Simulation summary

Calculations on the first-order saddle point along the gas-phase silylation pathway from CoCl2 + SiH4 to Co(SiH3)Cl + HCl (quartet path) with ωB97X-D3(BJ) yield a Co-Cl distance (breaking bond) of 2.40 angstrom, a Mayer bond index of the breaking Co···Cl bond of 0.50, a H-Si distance (breaking bond) of 2.13 angstrom, a Mayer bond index of the breaking H···Si bond of 0.18, a length of the forming Co–Si bond of 2.46 angstrom and a Mayer's bond order for the nascent cobalt-silicon bond of 0.77.
With ωB97X-D3(BJ), we obtain for gaseous CoCl(NH2)⁺ (quintet, cation of: amidochlorocobalt) (remark: a ground state's spin is unsure) a Co–Cl interatomic distance of 2.053 angstrom, a Co–N interatomic distance of 1.900 angstrom and a Cl-Co-N bond angle of 180 degrees.
With ωB97X-D3(BJ), we obtain for gaseous CoCl2(tmeda)⁺ (quintet, cation of: dichloro(tetramethylethylenediamine)cobalt) a distance from the cobalt centre to a ligand chlorine atom of 2.086 angstrom, a distance from the cobalt centre to a ligand nitrogen atom of 2.070 angstrom, a θ(Cl–Co–Cl) of 125 degrees, a minimum Cl-Co-N angle of 109 degrees, a ∠(Cl–Co–N)_max of 110 degrees and a θ(N–Co–N) of 88 degrees.
Calculations on gaseous CoCl2(C2H4)⁺ (quintet, cation of: dichloro(ethylene)cobalt) with ωB97X-D3(BJ) (remark: a ground state's spin is unsure) yield a distance from the cobalt centre to a ligand chlorine atom of 2.041 angstrom, a smallest cobalt–carbon internuclear separation (central atom to ligand) of 2.340 angstrom, a longest Co(center)–C(ligand) distance of 2.352 angstrom, a C2H4-Co-Cl angle of 110 degrees and a θ(Cl–Co–Cl) of 140 degrees.
With ωB97X-D3(BJ), we obtain for gaseous CoCl2Br⁻ (quartet, anion of: bromodichlorocobalt) a distance from the cobalt centre to a ligand chlorine atom of 2.216 angstrom, a Co–Br interatomic distance of 2.365 angstrom, a Br-Co-Cl bond angle of 120 degrees and a θ(Cl–Co–Cl) of 120 degrees.
With ωB97X-D3(BJ), we obtain for the reactant complex of the gas-phase protolysis Co(tmeda)Cl2 + CH3OH → Co(tmeda)(CH3O)Cl + HCl (quartet; tmeda: tetramethylethylenediamine) a Co-Cl internuclear distance for the bond broken in going from reactants to products of 2.28 angstrom, a Mayer bond index of the Co-Cl bond that the reaction cleaves of 0.74, a H-O internuclear distance for the bond broken in going from reactants to products of 0.97 angstrom, a Mayer bond index of the H-O bond that the reaction cleaves of 0.91, a cobalt–oxygen distance for the bond that the reaction forms of 2.35 angstrom and a Mayer bond order of the new Co–O bond made by the reaction of 0.21.
Calculations on the gas-phase protolysis CoCl2 + N2H4 → Co(NH2NH)Cl + HCl with ωB97X-D3(BJ) yield a r(Co–Cl) of the reacting bond in the first reactant of 2.09 angstrom, a Mayer bond order in reactant 1 of the Co–Cl bond involved in the reaction of 1.13, a net charge on the Co atom in reactant 1 by Hirshfeld partitioning of 0.44 e, a separation between the H and N atoms of the second reactant's reacting bond of 1.02 angstrom and a Mayer bond order (MBO) of the reactive H–N bond in the second reactant of 0.99.
Calculations on the gas-phase insertion Co(tmeda)Cl2 + SiH2 → Co(SiH2Cl)(tmeda)Cl (tmeda: tetramethylethylenediamine) with ωB97X-D3(BJ) yield a r(Co–Cl) of the reacting bond in the first reactant of 2.21 angstrom, a Mayer bond order in reactant 1 of the Co–Cl bond involved in the reaction of 0.85 and a net charge on the Co atom in reactant 1 by Hirshfeld partitioning of 0.26 e.